Simulation summary

formula & symmetry & functional & bulk modulus [GPa] \\
\hline
NbTi3CN3 & R3m & MACE-MPA-0 (machine-learned potential) & 270 \\
Ga4In4S3Se5 & Pm & PET-OMAD-S+D3(BJ) (machine-learned potential) & 36 \\
HgCd3Te3S & Cm & SevenNet-l3i5 (machine-learned potential) & 36 \\
TiFeCo2 & Fm-3m & DFT-PBEsol & 195 \\
TaY2SbO8 & P2 & MACE-MPA-0+D3(BJ) (machine-learned potential) & 129 \\
PtRuO4 & Cmmm & MACE-MPA-0 (machine-learned potential) & 192 \\
Mg4Cd2SSe2Te3 & Cm & PET-OMAD-S (machine-learned potential) & 42 \\
SnGe2SeTe2 & P3m1 & DFT-PBE & 32 \\
ZnRu2Si & P4/mmm & DFT-PBEsol & 232 \\
SnSi3Ge4 & P-43m & DFT-r2SCAN & 75 \\
Al2Ni3Ti & P-3m1 & PET-OMat-S (machine-learned potential) & 159 \\
InAl3Mg2S8 & R-3m & PET-OMAD-S (machine-learned potential) & 77 \\
AlGa3In2Sb5As & Cm & MACE-MPA-0+D3(BJ) (machine-learned potential) & 53 \\
LiBiCl4 & C2/m & PBE+D3(BJ) & 17 \\
Co9Ta2Ti & Cmmm & PET-OMat-S (machine-learned potential) & 220 \\
GaAlPSb & P3m1 & DFT-PBE & 56 \\